Simulation summary

We ran DFT (PBE) on Sr2ZrO4 (strontium zirconium oxide) (space group Pbam) ((010) in-plane biaxial strain of -0.5%) and found that its conduction-band effective mass is 0.73 m_0.
We ran r2SCAN meta-GGA on lead(II) selenide (space group Cmcm) (constrained to the PbS lattice) and found that its conduction-band effective mass is 0.18 m_0. Experiment gives unstrained PbSe (NaCl type, Fm-3m) an electron mass of 0.3 m_e (300 K, density-of-states).
When ordered Ga0.625Al0.375Se (space group P3m1) is calculated with PBEsol+D3(BJ), the conduction-band effective mass is 0.52 m_0.
We ran AM05 on GeHfO2S (space group P4/mmm) and found that its conduction-band effective mass is 0.17 m_0.